According to PBE, GaAlSb2 (F-43m) has an average volume per atom of 30.4 Å³/atom.